First-principles data

1. amorphous Ga-Zn oxide (Ga:Zn = 1:2), Zn atom (bonded to 4 O at 1.95 to 2.04 Å), defect-free, quenched sample 7: HSE06 on r2SCAN geometries (remark: such values missed their lab check; a learned potential made the glass) C_Q (e²qQ/h) of ⁶⁷Zn 20.2 MHz
2. amorphous In-Zn oxide (In:Zn = 1:5), Zn atom (bonded to 4 O; 4.00 Å from the defect) at an O vacancy holding one H (charge +1; as H on metal; the missing O was bonded to 4 Zn; nearest metals Zn at 1.9 Å, Zn at 2.0 Å, Zn at 2.1 Å, Zn at 3.1 Å and Zn at 3.1 Å): DFT-r2SCAN (remark: such values missed their lab check; a learned potential made the glass) C_Q (e²qQ/h) of ⁶⁷Zn 22.4 MHz, EFG tensor asymmetry 0.57
3. a-InGaZnO (In:Ga:Zn = 2:1:3), Zn atom (bonded to 4 O; 3.95 Å from the defect) at an O vacancy holding one H (charge -1; as H on metal; the missing O was bonded to 2 In and 2 Zn; nearest metals Zn at 1.5 Å, In at 1.7 Å, Zn at 2.1 Å, In at 2.5 Å and In at 3.5 Å): HSE06 on r2SCAN geometries (remark: such values missed their lab check; a learned potential made the glass; it may ionize in a larger cell; metals trap two of the electrons, and in HSE06 such forms are almost never as stable as charge +1) C_Q (e²qQ/h) of ⁶⁷Zn 25.5 MHz
4. amorphous Ga-Zn mixed oxide with a molar Ga-to-Zn ratio of 1:1, Zn atom (bonded to 4 O at 1.90 to 2.16 Å), defect-free quenched configuration #3: HSE06 on r2SCAN geometries (remark: such values missed their lab check; a learned potential made the glass) C_Q (e²qQ/h) of ⁶⁷Zn -27.6 MHz
5. a-InGaZnO (In:Ga:Zn = 1:1:2), Zn atom (bonded to 4 O and 1 H; to 4 O without the defect; 2.18 Å from the defect) at interstitial H (charge -1; as H on metal; nearest metals Ga at 1.7 Å, Zn at 2.2 Å, In at 2.2 Å, Zn at 2.8 Å and In at 3.1 Å): DFT-r2SCAN (remark: such values missed their lab check; a learned potential made the glass; usually not the lowest form at this charge) C_Q (e²qQ/h) of ⁶⁷Zn 12.5 MHz, EFG tensor asymmetry 0.34
6. amorphous Ga-Zn mixed oxide with a molar Ga-to-Zn ratio of 1:5, Zn atom (bonded to 4 O; 3.98 Å from the defect) at an O vacancy holding two H (charge 0; as two H on metals; the missing O was bonded to 1 Ga and 3 Zn; nearest metals Zn at 1.6 Å, Ga at 2.0 Å, Zn at 2.2 Å, Zn at 2.3 Å and Ga at 3.3 Å): LAK on r2SCAN geometries (remark: such values missed their lab check; a learned potential made the glass) C_Q (e²qQ/h) of ⁶⁷Zn 27.3 MHz
7. a-InGaZnO (In:Ga:Zn = 10:1:1), Zn atom (bonded to 4 O; 3.88 Å from the defect) at an O vacancy holding two H (charge 0; as two H on metals; the missing O was bonded to 3 In and 1 Ga; nearest metals Ga at 1.8 Å, In at 2.3 Å, In at 2.4 Å, In at 2.5 Å and In at 3.6 Å): LAK on r2SCAN geometries (remark: such values missed their lab check; a learned potential made the glass; includes a lasting rearrangement of the glass) C_Q (e²qQ/h) of ⁶⁷Zn -25.8 MHz
8. a-InGaZnO (In:Ga:Zn = 2:3:1), Zn atom (bonded to 4 O; 3.49 Å from the defect) at interstitial H (charge -1; as a hydroxyl; nearest metals Ga at 2.5 Å, In at 2.7 Å, Ga at 2.9 Å, In at 2.9 Å and Ga at 3.1 Å): DFT-r2SCAN (remark: such values missed their lab check; a learned potential made the glass; metals trap two of the electrons, and in HSE06 such forms are almost never as stable as charge +1) C_Q (e²qQ/h) of ⁶⁷Zn 22.3 MHz, EFG tensor asymmetry 0.53
9. amorphous In-Zn mixed oxide with a molar In-to-Zn ratio of 1:1, Zn atom (bonded to 5 O; to 4 O without the defect; 2.99 Å from the defect) at an O vacancy (charge +2; the missing O was bonded to 3 In and 1 Zn; nearest metals Zn at 1.8 Å, In at 2.5 Å, In at 2.7 Å, In at 2.7 Å and Zn at 3.0 Å): LAK on r2SCAN geometries (remark: such values missed their lab check; a learned potential made the glass; includes a lasting rearrangement of the glass) C_Q (e²qQ/h) of ⁶⁷Zn 18.7 MHz
10. amorphous Ga-Zn oxide (Ga:Zn = 5:1), Zn atom (neighbours O at 1.93, 1.93, 2.06 and 2.15 Å; nearest metal Ga at 3.09 Å; 2.27 Å from the defect) at an O vacancy (charge +2; the missing O was bonded to 3 Ga and 1 Zn; nearest metals Zn at 2.3 Å, Ga at 2.4 Å, Ga at 2.5 Å, Ga at 2.6 Å and Ga at 3.2 Å): DFT-r2SCAN (remark: such values missed their lab check; a learned potential made the glass; includes a lasting rearrangement of the glass) C_Q (e²qQ/h) of ⁶⁷Zn -26.3 MHz, EFG tensor asymmetry 0.44
11. amorphous In-Zn mixed oxide with a molar In-to-Zn ratio of 1:2, Zn atom (bonded to 4 O; to 5 O without the defect; 3.76 Å from the defect) at an O vacancy with one H 2.9 Å away (charge -1; as H on metal; the missing O was bonded to 4 Zn; the metals nearest to the vacant site are Zn at 1.5 Å, Zn at 1.6 Å, Zn at 1.8 Å, Zn at 2.3 Å and Zn at 3.2 Å): LAK on r2SCAN geometries (remark: such values missed their lab check; a learned potential made the glass; it may ionize in a larger cell; metals trap two of the electrons, and in HSE06 such forms are almost never as stable as charge +1) C_Q (e²qQ/h) of ⁶⁷Zn -13.4 MHz
12. amorphous In-Zn mixed oxide with a molar In-to-Zn ratio of 5:1, Zn atom (bonded to 4 O at 1.93 to 2.11 Å), defect-free quenched configuration #5: DFT-r2SCAN (remark: such values missed their lab check; a learned potential made the glass) C_Q (e²qQ/h) of ⁶⁷Zn 13.7 MHz, EFG tensor asymmetry 0.51
13. amorphous Ga-Zn mixed oxide with a molar Ga-to-Zn ratio of 2:1, Zn atom (bonded to 4 O at 1.91 to 2.11 Å), defect-free quenched configuration #7: DFT-r2SCAN (remark: such values missed their lab check; a learned potential made the glass) C_Q (e²qQ/h) of ⁶⁷Zn 33.8 MHz, EFG tensor asymmetry 0.65
14. a-InGaZnO (In:Ga:Zn = 1:1:4), Zn atom (bonded to 4 O; 3.88 Å from the defect) at interstitial H (charge -1; as a hydroxyl; nearest metals Zn at 2.3 Å, Zn at 2.7 Å, Zn at 2.7 Å, Ga at 2.8 Å and In at 2.8 Å): LAK on r2SCAN geometries (remark: such values missed their lab check; a learned potential made the glass; metals trap two of the electrons, and in HSE06 such forms are almost never as stable as charge +1; includes a lasting rearrangement of the glass) C_Q (e²qQ/h) of ⁶⁷Zn 21.9 MHz
15. a-InGaZnO (In:Ga:Zn = 1:2:1), Zn atom (neighbours O at 1.98, 2.01, 2.10 and 2.38 Å; H at 1.78 Å; nearest metal Ga at 3.11 Å; 1.78 Å from the defect) at an O vacancy with one H 2.3 Å away (charge -1; as H on metal; the missing O was bonded to 1 In, 2 Ga and 1 Zn; the metals nearest to the vacant site are Ga at 1.6 Å, In at 1.7 Å, Ga at 2.5 Å, Zn at 2.6 Å and In at 3.7 Å): DFT-r2SCAN (remark: such values missed their lab check; a learned potential made the glass; metals trap two of the electrons, and in HSE06 such forms are almost never as stable as charge +1) C_Q (e²qQ/h) of ⁶⁷Zn -10.7 MHz, EFG tensor asymmetry 0.70
16. amorphous In-Zn mixed oxide with a molar In-to-Zn ratio of 1:3, Zn atom (bonded to 5 O at 2.04 to 2.12 Å), defect-free quenched configuration #7: HSE06 on r2SCAN geometries (remark: such values missed their lab check; a learned potential made the glass) C_Q (e²qQ/h) of ⁶⁷Zn 11.5 MHz
17. a-InGaZnO (In:Ga:Zn = 5:1:6), Zn atom (bonded to 4 O; 3.13 Å from the defect) at an O vacancy holding one H (charge +1; as H on metal; the missing O was bonded to 1 In and 2 Zn; nearest metals Zn at 1.9 Å, Zn at 2.0 Å, In at 2.3 Å, Zn at 2.8 Å and Zn at 3.1 Å): LAK on r2SCAN geometries (remark: such values missed their lab check; a learned potential made the glass; includes a lasting rearrangement of the glass) C_Q (e²qQ/h) of ⁶⁷Zn 28.8 MHz
18. a-InGaZnO (In:Ga:Zn = 2:1:2), Zn atom (bonded to 4 O at 1.93 to 2.02 Å), defect-free quenched configuration #6: DFT-r2SCAN (remark: such values missed their lab check; a learned potential made the glass) C_Q (e²qQ/h) of ⁶⁷Zn 16.5 MHz, EFG tensor asymmetry 0.73
19. a-InGaZnO (In:Ga:Zn = 1:3:2), Zn atom (bonded to 4 O; 3.73 Å from the defect) at interstitial H (charge +1; as a hydroxyl; nearest metals Ga at 2.4 Å, Ga at 2.5 Å, Ga at 2.5 Å, Zn at 2.6 Å and In at 3.1 Å): HSE06 on r2SCAN geometries (remark: such values missed their lab check; a learned potential made the glass) C_Q (e²qQ/h) of ⁶⁷Zn -22.8 MHz
20. a-InGaZnO (In:Ga:Zn = 5:1:3), Zn atom (bonded to 4 O; to 5 O without the defect; 2.36 Å from the defect) at an O vacancy holding one H (charge +1; as H on metal; the missing O was bonded to 2 In and 2 Zn; nearest metals In at 1.9 Å, Zn at 2.0 Å, Zn at 2.4 Å, In at 2.6 Å and Ga at 3.5 Å): HSE06 on r2SCAN geometries (remark: such values missed their lab check; a learned potential made the glass) C_Q (e²qQ/h) of ⁶⁷Zn -19.7 MHz
21. a-InGaZnO (In:Ga:Zn = 3:1:1), Zn atom (bonded to 4 O; 3.91 Å from the defect) at interstitial H (charge -1; as H on metal; nearest metals Zn at 1.6 Å, In at 2.3 Å, In at 2.6 Å, Zn at 3.7 Å and Ga at 3.7 Å): LAK on r2SCAN geometries (remark: such values missed their lab check; a learned potential made the glass; usually not the lowest form at this charge; includes a lasting rearrangement of the glass) C_Q (e²qQ/h) of ⁶⁷Zn 31.1 MHz
22. a-InGaZnO (In:Ga:Zn = 1:3:6), Zn atom (with a share of the trapped electrons; neighbours O at 2.00, 2.06 and 2.12 Å; nearest metal Ga at 2.55 Å; 2.35 Å from the defect) at interstitial H (charge -1; as a hydroxyl; nearest metals Ga at 2.3 Å, Zn at 2.3 Å, Zn at 2.6 Å, Zn at 2.7 Å and Zn at 2.8 Å): LAK on r2SCAN geometries (remark: such values missed their lab check; a learned potential made the glass; metals trap two of the electrons, and in HSE06 such forms are almost never as stable as charge +1) C_Q (e²qQ/h) of ⁶⁷Zn -21.9 MHz, EFG tensor asymmetry 0.45
23. amorphous InGaZnO4 with a low mass density of 5.24 g cm⁻³, Zn atom (bonded to 4 O; 3.28 Å from the defect) at interstitial H (charge +1; as a hydroxyl; nearest metals Ga at 2.4 Å, Ga at 2.6 Å, In at 2.8 Å, In at 3.1 Å and Zn at 3.3 Å): LAK on r2SCAN geometries (remark: such values missed their lab check; a learned potential made the glass; includes a lasting rearrangement of the glass; the sign means little, as η is near 1) C_Q (e²qQ/h) of ⁶⁷Zn -36.3 MHz
24. a-InGaZnO (In:Ga:Zn = 2:1:1), Zn atom (bonded to 4 O; to 5 O without the defect; 2.63 Å from the defect) at an O vacancy with one H 2.3 Å away (charge -1; as H on metal; the missing O was bonded to 1 In, 1 Ga and 1 Zn; the metals nearest to the vacant site are Ga at 1.6 Å, In at 1.8 Å, Zn at 2.6 Å, Zn at 2.9 Å and Ga at 3.4 Å): DFT-r2SCAN (remark: such values missed their lab check; a learned potential made the glass; metals trap two of the electrons, and in HSE06 such forms are almost never as stable as charge +1) C_Q (e²qQ/h) of ⁶⁷Zn 32.9 MHz, EFG tensor asymmetry 0.48
25. a-InGaZnO (In:Ga:Zn = 4:1:1), Zn atom (bonded to 4 O; 2.31 Å from the defect) at an O vacancy holding two H (charge 0; as two H on metals; the missing O was bonded to 3 In; nearest metals In at 2.1 Å, In at 2.2 Å, In at 2.2 Å, In at 3.0 Å and In at 3.4 Å): LAK on r2SCAN geometries (remark: such values missed their lab check; a learned potential made the glass) C_Q (e²qQ/h) of ⁶⁷Zn 23.4 MHz
26. a-InGaZnO (In:Ga:Zn = 1:4:1), Zn atom (bonded to 5 O; 2.66 Å from the defect) at an O vacancy holding two H (charge +2; as one H on metal and a hydroxyl; the missing O was bonded to 3 Ga and 1 Zn; nearest metals Ga at 1.8 Å, Ga at 2.0 Å, Ga at 2.4 Å, Zn at 2.7 Å and Ga at 3.5 Å): DFT-r2SCAN (remark: such values missed their lab check; a learned potential made the glass) C_Q (e²qQ/h) of ⁶⁷Zn -28.7 MHz, EFG tensor asymmetry 0.67